Computed values

- Si: the Si(001) surface with 1 F added and 3 Si removed, structure c247a9: PBEsol energy change from the start -0.60 eV
- HfO2: monoclinic HfO2 with 1 Ti and 2 H added, and 1 Hf removed, structure ff66be: PBEsol energy change from the start -1.36 eV